Computed values

## indium aluminum phosphide In3Al2P5 [Cm, #8]
vdW-DF3-opt1 results
remark: doubtful: it includes the strain energy of another functional's geometry
energy of formation: -0.38 eV/atom

## PbSn2S2Se [Cmc21], (110) surface, 5.7 Å film
PBEsol results
electron affinity: 3.25 eV

## Ru2PtNiAl4 intermetallic [P4/mmm, #123], (110) surface, 4.3 Å film
HSE06 results
remark: doubtful: it includes the strain energy of another functional's geometry
surface energy: 2.26 J/m2

## Ti2Te3 [C2/m], (010) surface, 5.6 Å film
PBEsol results
density of states within about 0.2 eV of the Fermi level: 0.767 states/eV per atom

## lanthanum copper gallium germanide La2Cu3Ga4Ge [P-4m2, #115], v_Cu× center (4-fold site), 40-atom cell, from the pure elements
r²SCAN results
defect formation energy: 0.53 eV

## Pd5Au2Cu [I4/mmm], Pt substituting for Pd (next to 4 Au and 8 Pd), 1 in 20
r²SCAN+SOC results
density of states within about 0.4 eV of the Fermi level: 0.949 states/eV per atom

## Ba2Ge2AsP3 [C2]
r²SCAN results
volume: 26.6 Å³/atom

## Ti2MoAl5 intermetallic [P4/mmm, #123]
r²SCAN results
density of states within about 0.4 eV of the Fermi level: 0.609 states/eV per atom

## montebrasite (AlHLiO5P)
HSE12s results
computed widest gap near the Fermi level: 8.354 eV
computed gap between filled and empty levels: 8.354 eV

## Mo3S3SeTe2 [Cm, #8], 2D form, 2 layers
r²SCAN+D3(BJ) results
remark: doubtful
ionization energy: 4.09 eV

## D019 Ti3In [P63/mmc], Sn substituting for In, 1 in 6
r²SCAN+SOC results
density of states within about 0.4 eV of the Fermi level: 1.058 states/eV per atom

## CsLiO4Se [F-43m, #216], (110) surface, 14.4 Å film
TM results
ionization energy: 6.45 eV